{"formula": "Co3Fe2Re3", "sg": "Pm", "xc": "SOGGA", "remark": "doubtful: it includes the strain energy of another functional's geometry", "heat of formation [eV atom⁻¹]": 0.1}
{"formula": "Sc2MnNi3", "sg": "Cmmm", "case": "+1.6% uniaxial strain along [001]", "xc": "PBEsol", "theoretical bandgap energy [eV]": 0.0}
{"formula": "FeAsP", "sg": "P2/m", "case": "keeping the RuAsP lattice", "xc": "HSE06", "mean nearest-neighbour (NN) spacing [angstrom]": 2.370, "mean distance between the iron site and the 6 closest atoms [angstrom]": 2.387}
{"formula": "C4Cl6Ge2O4Ru", "sg": "P2_1/c", "case": "pressurized to 3 GPa", "xc": "r2SCAN+rVV10", "electron effective mass m* [m_e]": 6.89}